Simulation summary

1. HfRh8Sb2 (Immm, #71): r2SCAN meta-GGA plasma frequency 2.58 eV, rms Fermi velocity 2.45 ×10⁵ m/s, resistivity times mean free path 20.9 ×10⁻¹⁶ Ω m², lowest plasma frequency 2.32 eV, highest plasma frequency 2.86 eV, resistivity times mean free path along best axis 18.0 ×10⁻¹⁶ Ω m²